Compound, Space group, Theory, Volume [Å³/atom]
HfNH, "R-3m, #166", r²SCAN+rVV10, 10.5
Ru2BaGe2, "I4/mmm, #139", PBE, 21.5
InRh2Y2, "P4/mbm, #127", r2SCAN, 21.1
Hf2N2Te, P-3m1, r2SCAN, 16.4